PBEsol run on trigonal ordered Sc0.5Ga0.5N [P3m1], silicon-for-gallium substitution, 1 in every 9 substituted (remark: doubtful) finished: net spin magnetization integrated over the cell = 0.295 μ_B, largest local magnetic moment (spin contribution) = 0.018 μ_B
MS1 run on tetragonal As1 Ga4 N1 P2 [P-4m2], silicon-for-arsenic substitution, 1 in every 4 substituted (remark: doubtful) finished: net spin magnetization integrated over the cell = 0.333 μ_B, largest local magnetic moment (spin contribution) = 0.053 μ_B
DD-RSH-CAM run on monoclinic In4 S1 Se2 Te1 [Pm], lead-for-indium substitution (site 4 of 8), 1 in every 16 substituted (remark: doubtful) finished: net spin magnetization integrated over the cell = 0.500 μ_B, largest local magnetic moment (spin contribution) = 0.062 μ_B
SOGGA11 run on orthorhombic magnesium orthosilicate (Mg2SiO4) [Cmc21], cobalt-for-magnesium substitution (6-fold site), 8.33% Co substitution finished: net spin magnetization integrated over the cell = 2.999 μ_B, largest local magnetic moment (spin contribution) = 2.552 μ_B
N12 run on orthorhombic As1 Au1 K1 Rb1 [Ama2], cadmium-for-gold substitution, 1 in every 8 substituted (remark: doubtful) finished: net spin magnetization integrated over the cell = 0.232 μ_B, largest local magnetic moment (spin contribution) = 0.015 μ_B
PBEsol run on trigonal Fe1 I1 O6 Sr1 [P312], neutral missing oxygen atom, 27-atom simulation cell (remark: not the ground state; doubtful: two programs disagree under PBEsol) finished: net spin magnetization integrated over the cell = 15 μ_B, largest local magnetic moment (spin contribution) = 3.840 μ_B
r2SCAN+rVV10 run on triclinic Ca1 Ge2 O5 [P-1], iridium-for-germanium substitution (site 3 of 3), 1 in every 8 substituted finished: net spin magnetization integrated over the cell = 1 μ_B, largest local magnetic moment (spin contribution) = 0.436 μ_B
rev-vdW-DF2 run on Ba5Bi2O2 [P4/mmm], Sn substituting for Bi (12-fold site), 1 in 8 (remark: doubtful) finished: net spin magnetization integrated over the cell = 0.003 μ_B, largest local magnetic moment (spin contribution) = 0.000 μ_B
LDA run on Tl2MnGeCl6 [R-3], neutral Ge-on-Tl antisite, 30-atom cell (remark: not the ground state) finished: net spin magnetization integrated over the cell = 16 μ_B, largest local magnetic moment (spin contribution) = 4.713 μ_B
r2SCAN run on β-yttrium pyrosilicate [C2/m], barium-for-yttrium substitution, 1 in every 6 substituted finished: net spin magnetization integrated over the cell = 1 μ_B, largest local magnetic moment (spin contribution) = 0.210 μ_B
PBEsol run on orthorhombic Cs1 F7 Sc2 [Cmmm], neutral missing fluorine atom (site 3 of 3), 30-atom simulation cell finished: net spin magnetization integrated over the cell = 1 μ_B, largest local magnetic moment (spin contribution) = 0.133 μ_B
r2SCAN run on Ba3ZnN2O [P4/mmm], Ge substituting for N, 1 in 8 finished: net spin magnetization integrated over the cell = 1 μ_B, largest local magnetic moment (spin contribution) = 0.165 μ_B
r2SCAN+D4 run on tetragonal zinc cyanamide (ZnCN2) [I-42d], gallium-for-zinc substitution, 1 in every 12 substituted finished: net spin magnetization integrated over the cell = 1 μ_B, largest local magnetic moment (spin contribution) = 0.189 μ_B
r2SCAN run on Li2TlI3 [P-4m2], neutral I interstitial, 48-atom cell finished: net spin magnetization integrated over the cell = 1 μ_B, largest local magnetic moment (spin contribution) = 0.313 μ_B
MS-B86bl run on orthorhombic Cs2 Li1 O4 P1 [Cmc21], neutral missing lithium atom, 32-atom simulation cell finished: net spin magnetization integrated over the cell = 1 μ_B, largest local magnetic moment (spin contribution) = 0.186 μ_B
WC run on rhombohedral Cl4 Cu1 Li3 [R3m], neutral missing copper atom, 32-atom simulation cell (remark: doubtful: the moment doesn't fit the electron count, so bands are partly filled on this k-mesh) finished: net spin magnetization integrated over the cell = 0.783 μ_B, largest local magnetic moment (spin contribution) = 0.184 μ_B
r2SCAN+D3(BJ)-ATM run on trigonal Pt1 S6 Sn1 Zr1 [P3m1], antimony-for-sulfur substitution (site 2 of 6), 1 in every 24 substituted (remark: doubtful) finished: net spin magnetization integrated over the cell = 0.375 μ_B, largest local magnetic moment (spin contribution) = 0.137 μ_B
LDA+U run on monoclinic Cr1 Nb1 O6 Sr2 [C2/m], sulfur-for-oxygen substitution (5-fold site), 1 in every 18 substituted (remark: not the ground state) finished: net spin magnetization integrated over the cell = 9 μ_B, largest local magnetic moment (spin contribution) = 2.739 μ_B
r2SCAN run on orthorhombic Cl3 K2 Tl1 [Immm], neutral missing chlorine atom (site 2 of 2), 30-atom simulation cell finished: net spin magnetization integrated over the cell = 1 μ_B, largest local magnetic moment (spin contribution) = 0.144 μ_B
r2SCAN run on orthorhombic Cd1 Mg6 O8 Zn1 [Cmmm], copper-for-magnesium substitution (site 2 of 2), 1 in every 12 substituted finished: net spin magnetization integrated over the cell = 1 μ_B, largest local magnetic moment (spin contribution) = 0.668 μ_B
r2SCAN-L run on ilmenite-type magnesium metagermanate [R-3], ruthenium-for-germanium substitution, 1 in every 8 substituted finished: net spin magnetization integrated over the cell = 2 μ_B, largest local magnetic moment (spin contribution) = 1.507 μ_B
PBEsol run on LiNbO3-type zinc metagermanate [R3c], copper-for-zinc substitution, 1 in every 8 substituted finished: net spin magnetization integrated over the cell = 1 μ_B, largest local magnetic moment (spin contribution) = 0.627 μ_B
PBEsol run on orthorhombic Au1 Bi1 Cs2 [Cmcm], neutral missing bismuth atom, 32-atom simulation cell (remark: doubtful: the moment doesn't fit the electron count, so bands are partly filled on this k-mesh) finished: net spin magnetization integrated over the cell = 0.511 μ_B, largest local magnetic moment (spin contribution) = 0.015 μ_B
PBEsol run on rhombohedral Ag1 I5 Na4 [R-3m], neutral missing iodine atom (site 1 of 3), 30-atom simulation cell (remark: doubtful: the moment doesn't fit the electron count, so bands are partly filled on this k-mesh) finished: net spin magnetization integrated over the cell = 0.875 μ_B, largest local magnetic moment (spin contribution) = 0.029 μ_B
r2SCAN run on monoclinic Au3 O6 Tl1 [C2/m], lead-for-gold substitution (site 2 of 2), 1 in every 9 substituted finished: net spin magnetization integrated over the cell = 1 μ_B, largest local magnetic moment (spin contribution) = 0.205 μ_B
PBEsol run on orthorhombic Na2 O7 Te1 U1 [Ama2], lead-for-sodium substitution (8-fold site), 1 in every 8 substituted finished: net spin magnetization integrated over the cell = 1 μ_B, largest local magnetic moment (spin contribution) = 0.192 μ_B
r2SCAN run on monoclinic Al7 As8 Cd2 Ge1 S2 [Cm], well-separated dopants (remark: doubtful) finished: net spin magnetization integrated over the cell = 0.222 μ_B, largest local magnetic moment (spin contribution) = 0.085 μ_B
GAM run on stannite Cu2HgGeS4 [I-42m], arsenic-for-mercury substitution, 1 in every 4 substituted (remark: doubtful) finished: net spin magnetization integrated over the cell = 0.184 μ_B, largest local magnetic moment (spin contribution) = 0.050 μ_B
HISS run on orthorhombic Cu2 Mg1 O4 [Imma], neutral lithium interstitial defect, 28-atom simulation cell finished: net spin magnetization integrated over the cell = 5 μ_B, largest local magnetic moment (spin contribution) = 1.064 μ_B
vdW-DF2 run on monoclinic Ac2 Mn1 Ni1 O6 [C2/m], zinc-for-manganese substitution, 1 in every 4 substituted finished: net spin magnetization integrated over the cell = 15 μ_B, largest local magnetic moment (spin contribution) = 2.834 μ_B
HISS run on HfTi2VN4 [P4mm], neutral V-on-Hf antisite, 32-atom cell finished: net spin magnetization integrated over the cell = 5.896 μ_B, largest local magnetic moment (spin contribution) = 2.047 μ_B
TASK run on rhombohedral Al2 Cd1 O6 Sn1 [R3], neutral missing tin atom, 40-atom simulation cell finished: net spin magnetization integrated over the cell = 4 μ_B, largest local magnetic moment (spin contribution) = 0.595 μ_B